Computed values

Within PBE0-D4//rev-vdW-DF2, the sublimation 1/2 Hf2(C6H15NSi)2(NMe2)4(s) → HfC10H27N3Si(g) (C6H15NSi has SMILES CC(C)(C)[Si](C)(C)[N-2]) (molecular solid, space group: P21/c, formula units per primitive cell: 2) (remark: the same calculation in rev-vdW-DF2 missed its lab check on differences between like compounds) is found to have a static sublimation energy (no vibrations) of 340.5 kJ/mol and a sublimation enthalpy at 298 K (estimated as the static energy minus 2RT) of 335.6 kJ/mol.

Within rev-vdW-DF2, solid Ru(C5H3BrI)(C5H5) (C5H3BrI has SMILES Brc1c[cH-]cc1I) (molecular crystal, space group P212121, 4 formula units per primitive cell, hypothetical packing copied from the Fe analogue) (remark: this method missed its lab check on differences between like compounds; this functional's sublimation energies depend on the pseudopotentials) is found to have a static sublimation energy (no vibrations) of 104.2 kJ/mol, a sublimation enthalpy at 298 K of 99.4 kJ/mol, an energy to separate the crystal into unrelaxed molecules of 106.2 kJ/mol and an energy change of a free molecule on relaxing from its shape in the crystal of -2.0 kJ/mol.